According to HSE06, Rb2KSbS4 (I-42m) has a theoretical smallest direct gap of 3.51 eV, a theoretical Eg^SOC of 3.36 eV and a theoretical direct band gap with SOC of 3.47 eV.
At the HSE06 level, Ba2FeReO6 (I4/mmm) shows a theoretical smallest direct gap of 1.13 eV.
At the HSE06 level, Ca2ZnAsP (Cmc21) shows a theoretical smallest direct gap of 1.84 eV and a theoretical Eg^SOC of 1.58 eV.
According to HSE06, tetragonal As1 Cl3 Eu2 Yb1 (P4/mmm) has a theoretical smallest direct gap of 0.67 eV.